Simulation summary

Compound	Symmetry	System	Functional	Calculated energy gap between occupied and unoccupied states [eV]
NaAcTe2	No. 166	neutral interstitial Ac (Ac_{i}), 28-atom cell	DFT (r2SCAN)	0.000